Simulation summary

PBEsol + Boltzmann transport predicts that Nb5B6 (Cmmm) (with the a axis shorter than b) (remark: the same calculation in r2SCAN missed its lab check) has an electron mean free path at 295 K, as ρλ over the phonon-limited resistivity (along a) of 11.5 nm, an electron mean free path at 295 K, as ρλ over the phonon-limited resistivity (along b) of 10.9 nm, an electron mean free path at 295 K, as ρλ over the phonon-limited resistivity (along c) of 10.9 nm, a current-weighted electron mean free path at 295 K (along a) of 12.3 nm, a current-weighted electron mean free path at 295 K (along b) of 11.7 nm and a current-weighted electron mean free path at 295 K (along c) of 11.9 nm.